Within PBE, Sr2HfSnO6 in No. 87 (remark: doubtful: it includes the strain energy of another functional's geometry) is found to have an enthalpy of formation of -2.76 eV atom⁻¹.
C-site P (PC) in TiHfCN in No. 160 (sublattice concentration 1/7) was studied in PBEsol, where its substitution energy E_sub equals 1.24 eV.
Within PBEsol, Al substituting for Si (site 3 of 8) in SiGe in P3m1 (1 in 24) is found to have a lattice constant a of 3.922 Å, a unit cell dimension c of 25.83 Å, an average of the 4 shortest interatomic distances from the doping site of 2.456 Å and a ΔV/V (per-atom volumes) of 0.447 %.
Measurements on Lu2O3 (Ia-3) find an electron affinity of 2 eV. Within r2SCAN, A-type Lu2O3(10-11) surface (10.9 Å slab) is found to have an EA of 1.77 eV.
Within PBE, TiSiO4 in No. 65 is found to have an orientationally averaged effective hole mass (harmonic average) of 1.768 m₀.
The (0001) surface of TiTa2 in P-3m1 (8.5 Å film) was studied in PBE, where its density of states N(E) averaged over approximately EF ± 0.2 eV equals 1.673 states/eV per atom.
A (100) film of Mn2As (about 7 Å thick, with Fe for the outermost Mn) was studied in PBE, where its WF equals 4.26 eV.
The (010) surface of Ge2STe in Cm (8.1 Å film) was studied in PBEsol, where its EA equals 3.99 eV.
Within r2SCAN, the (010) face of sinoite (Si2N2O) (5.5 Å slab) is found to have an EA of 3.39 eV.
Within SCAN, ThGeSe in No. 139 is found to have a density of states N(E) averaged over approximately EF ± 0.4 eV of 0.187 states/eV per atom.
The (110) surface of Au3CuIn2 in P4mm (7.5 Å film) was studied in WC, where its WF equals 4.49 eV.
Within SevenNet-0+D3(BJ) (machine-learned potential), the neutral Na vacancy (VNa) in NaTaN2 in No. 166 (28-atom host supercell, chemical potentials taken from the elemental phases) is found to have a formation energy E_f of 2.73 eV.
Within PBE, ordered Ga0.5Al0.5As(100) surface in No. 31 (12.2 Å slab) is found to have a calculated electronic band gap of 1.02 eV.
monoclinic HfO2(010) surface in No. 14 (10.3 Å slab) was studied in HSE06@PBE, where its ionization energy equals 4.82 eV.
Within HSE06@PBE, a nanosheet of NaAgBi2Cl8 is found to have an EA of 4.30 eV.
The neutral Zn vacancy (VZn) (next to 1 Se and 3 Te) in ordered ZnSe0.5Te0.5 in No. 156 (calculated in a cell of 36 atoms) was studied in PBE (remark: doubtful), where its total magnetic moment per cell equals 0.248 μ_B and its largest on-site spin moment equals 0.029 μ_B.